First-principles data

r²SCAN gives C impurity at the Ru(0001)/Ti(0001) CSL interface (one impurity atom per 1.01 nm², near-coincidence match of 16:13 surface cells, in-plane rotation 13.9°, misfit accommodated by straining the titanium 2.2% and 2.2%) (remark: not checked against measurements; an idealized interface, with no sites tried inside the Ti; a lower, rearranged form isn't counted) a ΔE_seg for the lowest-energy segregation site, bulk Ru interstitial reference (negative = attractive) of -2.14 eV.
r²SCAN+rVV10 gives MoO2Br2 adsorbed on amorphous WO3 surface bearing 4.1 OH groups per square nanometer, a model of the native oxide on W metal (slab cell with a surface area of 1.46 nm²) (remark: not checked against measurements; one patch of a glass that a learned potential made) an adsorption energy for molecular (undissociated) adsorption, negative if favorable of -0.79 eV.
LAK on r²SCAN geometries gives an O atom (neighbours Zn at 2.05 Å (which has 5 O), In at 2.17 Å (4 O), In at 2.22 Å (4 O), In at 2.23 Å (5 O); 1.99 Å from the defect) at an O vacancy (charge +1; the missing O was bonded to 2 In and 1 Zn; nearest metals In at 1.6 Å, Zn at 2.1 Å, In at 2.5 Å, In at 2.6 Å and Zn at 2.7 Å) in amorphous InZnO_x (In/Zn = 5/1) (remark: not checked against measurements; a learned potential made the glass; it may ionize in a larger cell; this form is never the stable one in HSE06) a one-third of the trace of the ¹⁷O hyperfine tensor of -90.0 MHz, a ¹⁷O hyperfine tensor eigenvalue closest to zero of -75.0 MHz, a ¹⁷O hyperfine principal value (intermediate in magnitude) of -76.0 MHz and a ¹⁷O HFC tensor principal value of greatest magnitude of -120 MHz.
r²SCAN gives a Ga atom (neighbours O at 1.83, 1.86 and 1.95 Å; H at 1.57 Å; nearest metal In at 3.02 Å; 1.57 Å from the defect) at interstitial H (charge -1; as H on metal; nearest metals Ga at 1.6 Å, Zn at 2.4 Å, In at 2.7 Å, In at 3.3 Å and In at 3.3 Å) in In-Ga-Zn oxide (amorphous, 2:1:1 metal atomic ratio) (remark: such values missed their lab check; a learned potential made the glass; usually not the lowest form at this charge) a ⁷¹Ga quadrupolar coupling constant C_Q of -27.6 MHz and an EFG asymmetry parameter η of 0.75.
r²SCAN+rVV10 gives one NO molecule in SiCO glass without hydrogen (carbon content 9 at.%, represented by Si42C10O64) (at the minimum-energy site of one simulation cell, centre 3.04 Å from the closest atom of the guest-free glass, closest contact N···O = 2.99 Å) (remark: not checked against measurements; the glass is a bond-switching model; the search can miss sites where the gas takes an electron or reacts) an energy of solution from the gas phase (negative if energetically favourable) of -0.38 eV and a zero-point energy correction to the solution energy of 0.03 eV.
ωB97M-V/SMD//B3LYP-D4 predicts that the first transition state in the aqueous cleavage of the Si-N bond of Si(NH2)2-NH in the ring Si(NH2)2NH(SiH2NH) (a cluster model of silicon nitride) by HF2⁻ (3 further explicit waters, etchant at 1 mol/L, associative path; at this point: Si-F forms) has a Si(central)–N(leaving) Wiberg index of 0.74, an intrinsic atomic orbital (IAO) charge on the Si center of 1.74 e, a charge of the departing N atom in the intrinsic atomic orbital basis of -1.19 e and a Wiberg bond order (WBO) of the forming silicon–fluorine bond of 0.12.
GGA-PBEsol gives rutile TiO2 ((110) film strained 50% of the way to the lattice of SnO2, space group Ima2, the ideal rutile cell's axes a ≤ b) (remark: not checked against measurements; its symmetry isn't settled) a unit-cell dimension a of 4.604 angstrom, a length of lattice vector b of 4.604 angstrom, a length of lattice vector c of 3.075 angstrom, a volume per formula unit of 32.57 Å³ and a greatest deviation of any interaxial angle from 90° of 1.9 degrees.
binary-encounter-Bethe (BEB) theory on Hartree-Fock orbitals with an ωB97M-V threshold predicts that gaseous GaBr3(thf) (name: tribromo(tetrahydrofuran)gallium) (remark: not checked against measurements) has a σ_ion (total, electron impact, 100 eV) of 23.7 Å², a σ_ion (total, electron impact, 200 eV) of 18.7 Å², a σ_ion (total, electron impact, 500 eV) of 11.0 Å² and a σ_ion (total, electron impact, 1000 eV) of 6.74 Å².